interstitial H2O (molecular or as 2 OH) in a-In-Ga-Zn-O with In:Ga:Zn = 1:2:1, at a site beside a void where it rests at charge 0 as two hydroxyls, with O bonded to Ga at 1.96 Å, Ga at 1.98 Å, and O bonded to In at 2.22 Å, In at 2.27 Å, In at 2.28 Å
functional: DD-PBE0
remark: a learned potential made the glass; not checked against measurements, and a related check on crystals missed; one site in one model; includes a lasting rearrangement of the glass
ΔE(molecule → 2 OH): -0.82 eV